Calculated properties

| compound | system | theory | remark | bond cleavage energy at 0 K [eV] |
|---|---|---|---|---|
| gas-phase dissociation GeH3(iBu) → GeH2(iBu) + H | - | B2GP-PLYP-D3(BJ)//ωB97X-D3(BJ) | not checked against measurements | 3.51 |
| gas-phase dissociation HtBu-amd → CH3C(NH)NC(CH3)3 + tBu | parent molecule: N,N'-di-tert-butylacetamidine | PBE0-D3(BJ)//ωB97X-D3(BJ) | not checked against measurements | 3.10 |
| gas-phase dissociation GeH2(OMe2) → GeH2 + Me2O | - | B2GP-PLYP-D3(BJ)//ωB97X-D3(BJ) | not checked against measurements | 0.73 |
| reaction Ta(CF3)Cl4(g) → TaCl4(g) + CF3(g) | - | PBE0-D3(BJ)//ωB97X-D3(BJ) | not checked against measurements | 2.00 |